First-principles data

Compound & Case & Functional & Remark & Result \\
\hline
Ta(CH3O)2(NH3)* → Ta(CH3OH)(CH3O)(NH2)* on the N-terminated ε-TaN(10-11) surface & - & rev-vdW-DF2 & - & N-H distance in the transition state (breaking bond) 1.42 Å; O-H distance in the transition state (forming bond) 1.14 Å; magnitude of the transition state's imaginary frequency (rigid slab) 872 cm-1; net Bader charge on the adsorbate in the transition state 0.61 e; zero-point correction to the forward barrier -0.14 eV \\
the reaction NH3* → NH2* + H* on Ir(111) precovered with 1.9 (EtCp) per nm² & 1.61 nm² cell & rev-vdW-DF2 & - & N-H distance in the transition state (breaking bond) 1.62 Å; magnitude of the transition state's imaginary frequency (rigid slab) 727 cm-1; net Bader charge on the adsorbate in the transition state -0.16 e; zero-point correction to the forward barrier -0.22 eV \\
the reaction Mo(N(CH3)2)2(NH2)* → Mo(HN(CH3)2)(N(CH3)2)(NH)* on Mo/N-terminated β-Mo2N(001) & - & rev-vdW-DF2 & - & N-H distance in the transition state (breaking bond) 1.27 Å; N-H distance in the transition state (forming bond) 1.37 Å; magnitude of the transition state's imaginary frequency (rigid slab) 1462 cm-1; net Bader charge on the adsorbate in the transition state -0.53 e; zero-point correction to the forward barrier -0.14 eV \\
CH2NH2(ads) → CH2NH(ads) + H(ads) on the Ru(0001) surface & - & rev-vdW-DF2 & - & N-H distance in the transition state (breaking bond) 1.41 Å; magnitude of the transition state's imaginary frequency (rigid slab) 1175 cm-1; net Bader charge on the adsorbate in the transition state -0.32 e; zero-point correction to the forward barrier -0.16 eV \\
the reaction CHNH* → HCN* + H* on Si-terminated C54-TiSi2(111) & - & rev-vdW-DF2 & - & N-H distance in the transition state (breaking bond) 1.61 Å; magnitude of the transition state's imaginary frequency (rigid slab) 605 cm-1; net Bader charge on the adsorbate in the transition state -2.08 e; zero-point correction to the forward barrier -0.20 eV \\
reaction of adsorbed Ti(NH)Br to give adsorbed Ti(HBr)N on a slab of TiN(100) terminated by N/Ti & - & rev-vdW-DF2 & - & N-H distance in the transition state (breaking bond) 3.16 Å; Br-H distance in the transition state (forming bond) 1.45 Å; magnitude of the transition state's imaginary frequency (rigid slab) 34 cm-1; net Bader charge on the adsorbate in the transition state -0.10 e; zero-point correction to the forward barrier -0.11 eV \\
step NH3* + F* → NH2* + HF* on Mo(110) with a preadsorbed F coverage of 7.1 nm⁻² & 1.12 nm² cell & rev-vdW-DF2 & the layer rearranges into a higher form than its reference, and a lower one may exist & N-H distance in the transition state (breaking bond) 2.07 Å; H-F distance in the transition state (forming bond) 0.96 Å; magnitude of the transition state's imaginary frequency (rigid slab) 144 cm-1; net Bader charge on the adsorbate in the transition state -0.51 e; zero-point correction to the forward barrier -0.10 eV \\
CH3NH2(ads) → CH3NH(ads) + H(ads) on the Cu(111) surface & - & rev-vdW-DF2 & - & N-H distance in the transition state (breaking bond) 1.62 Å; magnitude of the transition state's imaginary frequency (rigid slab) 1166 cm-1; net Bader charge on the adsorbate in the transition state -0.30 e; zero-point correction to the forward barrier -0.24 eV \\